{"compound": "cubic Sc2O3", "method": "optB88-vdW//rev-vdW-DF2", "remark": "not checked against measurements", "harmonic enthalpy of formation at 298 K (from solid Sc and O2 gas at 1 bar) [eV/atom]": -3.840}
{"compound": "MoF3", "space_group": "#167", "method": "rev-vdW-DF2", "remark": "not checked against measurements; has imaginary modes; open d shells are described poorly without a U", "harmonic enthalpy of formation at 298 K (from solid Mo and F2 gas at 1 bar) [eV/atom]": -2.263}
{"compound": "Hf3Si2", "space_group": "#127", "method": "rev-vdW-DF2", "harmonic enthalpy of formation at 298 K [eV/atom]": -0.785}
{"compound": "B27 TiSi", "method": "r2SCAN+rVV10//rev-vdW-DF2", "harmonic enthalpy of formation at 298 K [eV/atom]": -0.824}